{"compound": "cubic CaMgNiH4", "space_group": "P213, #198", "method": "r2SCAN meta-GGA", "Vzz at the Ca nucleus [×10²¹ V/m²]": 3.88, "η of the EFG at Ca": 0.00, "abs(CQ) for Ca [MHz]": 3.82, "highest Ca NQR frequency [MHz]": 0.819, "Vzz at the Mg nucleus [×10²¹ V/m²]": 2.78, "η of the EFG at Mg": 0.00}
{"compound": "HfNi7P2", "space_group": "I4/mmm", "method": "r2SCAN meta-GGA", "Vzz at the Hf nucleus [×10²¹ V/m²]": 0.94, "η of the EFG at Hf": 0.00, "abs(CQ) for Hf [MHz]": 76.7, "highest Hf NQR frequency [MHz]": 16.4, "Vzz at the P nucleus [×10²¹ V/m²]": 2.14, "η of the EFG at P": 0.00}
{"compound": "monoclinic NaTlP2O6", "space_group": "C2/c, #15", "method": "r2SCAN meta-GGA", "Vzz at the P nucleus [×10²¹ V/m²]": -8.81, "η of the EFG at P": 0.51}
{"compound": "monoclinic InAl2CrSe6", "space_group": "C2/c, #15", "method": "r2SCAN meta-GGA", "Vzz at the In nucleus [×10²¹ V/m²]": -7.29, "η of the EFG at In": 0.01, "abs(CQ) for In [MHz]": 136, "highest In NQR frequency [MHz]": 22.7, "Vzz at the Al nucleus [×10²¹ V/m²]": 1.00, "η of the EFG at Al": 0.92}
{"compound": "trigonal cesium hexafluoroiridate(IV) (Cs2IrF6)", "space_group": "P-3m1, #164", "method": "r2SCAN meta-GGA", "Vzz at the Cs nucleus [×10²¹ V/m²]": 2.26, "η of the EFG at Cs": 0.00, "abs(CQ) for Cs [MHz]": 0.187, "highest Cs NQR frequency [MHz]": 0.040, "Vzz at the F nucleus [×10²¹ V/m²]": 16.7, "η of the EFG at F": 0.21}
{"compound": "Ta3Fe", "space_group": "P4/mmm", "method": "r2SCAN meta-GGA", "Vzz at the Fe nucleus [×10²¹ V/m²]": -4.02, "η of the EFG at Fe": 0.00}
{"compound": "tetragonal Mo4MnSiB2", "space_group": "I4/mcm, #140", "method": "r2SCAN meta-GGA", "Vzz at the Mo nucleus [×10²¹ V/m²]": -6.28, "η of the EFG at Mo": 0.10, "abs(CQ) for Mo [MHz]": 3.34, "highest Mo NQR frequency [MHz]": 1.00, "Vzz at the Mn nucleus [×10²¹ V/m²]": 0.92, "η of the EFG at Mn": 0.87}
{"compound": "rhombohedral Zr2Mo3Co", "space_group": "R-3m, #166", "method": "r2SCAN meta-GGA", "Vzz at the Zr nucleus [×10²¹ V/m²]": -3.51, "η of the EFG at Zr": 0.04, "abs(CQ) for Zr [MHz]": 14.9, "highest Zr NQR frequency [MHz]": 4.48, "Vzz at the Mo nucleus [×10²¹ V/m²]": -5.23, "η of the EFG at Mo": 0.64}